Crystal	System	Method	Distance from the Se atom to its nearest neighbour, O (charge +6) [Å]	Displacement of the Se atom from the lattice site (charge +6) [Å]	Distance from the Se atom to its nearest neighbour, O (charge +4) [Å]	Displacement of the Se atom from the lattice site (charge +4) [Å]	Distance from the Se atom to its nearest neighbour, O (charge +2) [Å]	Displacement of the Se atom from the lattice site (charge +2) [Å]
monoclinic HfO$_2$	O-site Se (Se$_{\mathrm{O}}$), substitutional on Wyckoff letter e (multiplicity 4), CN(Hf) = 3, CN(O) = 1, overall mean neighbour distance 2.19 Å	HSE06	1.72	1.83	1.78	1.85	1.99	1.47